Q: What does r2SCAN+rVV10//rev-vdW-DF2 give for the reaction Pt(CH3)2(cod)* → Pt(CH2)(CH3)(cod)* + H* on Pt(111) (cod: 1,5-cyclooctadiene) (remark: the same calculation in rev-vdW-DF2 missed its lab check; it probably has a faster way to split)?
A: The activation barrier from the adsorbed reactant is 0.72 eV and the energy of the transition state relative to the gas-phase reactant is -1.95 eV.

Q: What does harmonic transition-state theory on RPBE//rev-vdW-DF2 give for the reaction (CH3)2NNH2* → N(CH3)2* + NH2* on Ru(0001) precovered with 1.9 (Cp) per nm² (1.59 nm² cell) (remark: any barrier to entering the layer is left out; may be too fast, as any rise to the separated fragments isn't counted)?
A: The log10 of the reaction probability per collision from the gas (300 °C, if the layer doesn't block it) is -10.6.

Q: What does ωB97X-D3(BJ) give for the gas-phase reaction Ru(dmbd)(CO)2 + SiH3NHSiH3 → RuH(N(SiH3)2)(dmbd)(CO)2 (second reactant: a molecular model of an imide bridge; surface modeled: silicon nitride; dmbd: 2,3-dimethylbutadiene) (remark: the new group bends back onto the metal, which a surface may not allow; an atom bridges the metal and another atom in the product)?
A: The Ru-N Mayer bond order (new bond in the product) is 0.40.

Q: What does GGA-PBEsol give for the band of the bend of OH bonded to Si (the higher in wavenumber of 2 such; one mode per cell) at the reacting site before the step O-Hf(C5H5)2Cl* + H2O → O-Hf(C5H5)2(OH)* + HCl (earlier: HfCp2Cl2 binds at O-H and loses Cl as HCl) on hydroxylated α-cristobalite SiO$_2$(101) (single silanols, 4.9 OH/nm²) (simulation cell of 1.6 nm²) (remark: such values missed their lab check in r2SCAN+rVV10)?
A: The harmonic wavenumber is 1008 cm-1.

Q: What does DD-PBE0 on HSE06 geometries give for Pt$_\text{Hf}$ in ZrHfO$_4$ (Pc) (polar orthorhombic phase, Hf and Zr in alternate (001) planes, charge -3, spin 1/2, about C1 symmetry, nucleus: Zr with 7 O at 2.02 to 2.33 Å and 1 Pt at 2.77 Å, 2.77 Å from the atom with the most spin) (remark: hardly checked against measurements for such a metal; this charge is never the stable one; the isotropic part lacks core polarization)?
A: The axial ⁹¹Zr hyperfine coupling b (A∥ = a + 2b) is -1.05 MHz.

Task: estimate the ωB97X-D3(BJ) result for the RuHCl$_3$ + SiH$_4$ → RuH$_2$Cl$_2$ + SiH$_3$Cl TS (ligand exchange, gas phase) (singlet PES) (remark: spin-contaminated).
Answer: Ru-Cl distance (breaking bond) 2.39 Å, Ru-Cl Mayer bond order (breaking bond) 0.69, Si-H distance (breaking bond) 1.97 Å, Si-H Mayer bond order (breaking bond) 0.19, Ru-H distance (forming bond) 1.58 Å and Ru-H Mayer bond order (forming bond) 0.74

Task: estimate the r2SCAN meta-GGA result for Ni substituting for Ga at an undissociated basal screw dislocation in GaN (P6$_3$mc) (Burgers vector 1/3⟨11-20⟩, line along ⟨11-20⟩, core structure: shuffle set, in the middle of a six-membered ring, one defect per 12.7 Å of line) (remark: not checked against measurements).
Answer: transition level above the bulk valence band (+2/0, at the core) 0.30 eV, transition level above the bulk valence band (0/-1, at the core) 1.02 eV and transition level above the bulk valence band (0/-1, in the bulk) 1.52 eV

Task: estimate the ωB97M-V//ωB97X-D3(BJ) result for the product complex of the gas-phase protolysis MoHCp(CO)3 + HI → MoHI(CO)3 + CpH (singlet state) (remark: not checked against measurements).
Answer: enthalpy at 298 K relative to the separated reactants 24.8 kJ/mol

Task: estimate the HSE06 hybrid DFT result for the (H$_\text{i}$–S$_\text{P}$) defect complex in InP (most favourable atomic arrangement for each defect charge) (remark: the pair may not be bound).
Answer: transition level above the valence band top at a hydrostatic volume change of -1.5% (+2/0) 0.788 eV, transition level above the valence band top at a hydrostatic volume change of +1.5% (+2/0) 0.867 eV, transition level above the valence band top at +2% biaxial strain in the (001) plane in the most favourable orientation (+2/0) 0.761 eV, transition level above the valence band top at -1% strain under uniaxial stress along [110] in the most favourable orientation (+2/0) 0.769 eV and transition level above the valence band top at +1% strain under uniaxial stress along [110] in the most favourable orientation (+2/0) 0.813 eV

Q: What does rev-vdW-DF2 give for a 6-layer stack of WS2 in AbA BcB CaC AbA CaC BcB stacking (sites lettered from the bottom, anions in capitals) (remark: not checked against measurements; this method probably binds layers somewhat too strongly)?
A: The interlayer binding energy (per interface) is 22.58 meV/Å².

Task: estimate the PBE0-D3(BJ)/SMD//B3LYP-D4 result for the reaction of the OH⁻ anion with Si(OH)F$_2$–GeH$_3$ (model compound for SiGe) that cleaves the Si–Ge linkage in water (3 additional explicit H₂O, etchant at 1 mol L⁻¹, associative reaction path) (remark: this method missed its lab check).
Answer: Gibbs energy of the product complex relative to the separated reactants (25 °C) -125.8 kJ/mol

Task: estimate the HSE06 hybrid DFT result for Ge on Al's site next to a vacancy of N in wurtzite AlN (P63mc) (charge +1, spin 1/2, about Cs symmetry, nucleus: N with 3 Al at 1.90 to 1.92 Å and 1 Ge at 1.93 Å, 1.93 Å from the atom with the most spin, mean of 2 alike).
Answer: principal ¹⁴N hyperfine value (smallest in size) 11.9 MHz, principal ¹⁴N hyperfine value (middle in size) 11.9 MHz, principal ¹⁴N hyperfine value (largest in size) 19.5 MHz and core-polarization part of the isotropic ¹⁴N hyperfine coupling -2.21 MHz